Calculated properties

compound, space group, theory, remark, magnetization M [μ_B/atom]
CaGe4Sb3Te2, R-3m, r²SCAN, -, 0.00
KCu3S2, C2/m, PBE, -, 0.00
YAlSi, Cmcm, PBE, -, 0.00
AlBe2CuTe4, I-4, r2SCAN+rVV10, -, 0.00
Cu3TeI, Pmm2, r2SCAN+rVV10, -, 0.00
Fe2ThB2, I4/mmm, r²SCAN, -, 0.00
GaZrCu2, Fm-3m, PBE, -, 0.00
Pb2In2YbBa, P-6m2, r²SCAN, -, 0.00
Co2NiLi6O6F3, C2/m, r2SCAN+U, the magnetic order is undecided, 0.06
MnLi3O3F, Pmmm, r2SCAN+U, -, 0.00
Bi2BaLi4Te, P4/mmm, r2SCAN+rVV10, -, 0.00
TiVH4, P4/mmm, r²SCAN, -, 0.29